Within PBEsol, Ta4Au (space group Fmmm) is found to have an average volume per atom of 17 A^3/atom.